LaCo2GaC [Cmcm] by r²SCAN → unsigned quadrupole coupling constant (QCC) of Co 24.0 MHz, highest zero-field quadrupole resonance frequency of the Co nuclei 5.01 MHz, electric field gradient (EFG) Vzz at gallium nuclei 7.37 ×10²¹ V/m², quadrupole asymmetry parameter for gallium 0.53, unsigned quadrupole coupling constant (QCC) of Ga 30.5 MHz, highest zero-field quadrupole resonance frequency of the Ga nuclei 15.9 MHz
BrI2Rb5S [Cmcm] by r²SCAN+rVV10 → unsigned quadrupole coupling constant (QCC) of I 49.9 MHz, highest zero-field quadrupole resonance frequency of the I nuclei 14.2 MHz, electric field gradient (EFG) Vzz at bromine nuclei -2.36 ×10²¹ V/m², quadrupole asymmetry parameter for bromine 0.10, unsigned quadrupole coupling constant (QCC) of Br 17.6 MHz, highest zero-field quadrupole resonance frequency of the Br nuclei 8.84 MHz
NiTe6V2 [C2/m] by r²SCAN+rVV10 → unsigned quadrupole coupling constant (QCC) of V 3.31 MHz, highest zero-field quadrupole resonance frequency of the V nuclei 0.708 MHz
As3La2Rh6 [P-62m] by r²SCAN → unsigned quadrupole coupling constant (QCC) of As 12.5 MHz, highest zero-field quadrupole resonance frequency of the As nuclei 6.49 MHz
LaTiAsO [P4/nmm] by r²SCAN → unsigned quadrupole coupling constant (QCC) of Ti 31.9 MHz, highest zero-field quadrupole resonance frequency of the Ti nuclei 6.83 MHz, electric field gradient (EFG) Vzz at arsenic nuclei 2.05 ×10²¹ V/m², quadrupole asymmetry parameter for arsenic 0.00, unsigned quadrupole coupling constant (QCC) of As 15.5 MHz, highest zero-field quadrupole resonance frequency of the As nuclei 7.73 MHz
InNb [I4/mmm] by r²SCAN → unsigned quadrupole coupling constant (QCC) of In 277 MHz, highest zero-field quadrupole resonance frequency of the In nuclei 43.9 MHz
Zr2Pd2In [P4/mbm] by r²SCAN → unsigned quadrupole coupling constant (QCC) of Pd 146 MHz, highest zero-field quadrupole resonance frequency of the Pd nuclei 42.5 MHz, electric field gradient (EFG) Vzz at indium nuclei 9.65 ×10²¹ V/m², quadrupole asymmetry parameter for indium 0.00, unsigned quadrupole coupling constant (QCC) of In 180 MHz, highest zero-field quadrupole resonance frequency of the In nuclei 30.0 MHz
Sb2ScV2Zr [I4mm] by r²SCAN → unsigned quadrupole coupling constant (QCC) of Zr 21.2 MHz, highest zero-field quadrupole resonance frequency of the Zr nuclei 6.37 MHz, electric field gradient (EFG) Vzz at vanadium nuclei -1.05 ×10²¹ V/m², quadrupole asymmetry parameter for vanadium 0.16, unsigned quadrupole coupling constant (QCC) of V 1.32 MHz, highest zero-field quadrupole resonance frequency of the V nuclei 0.282 MHz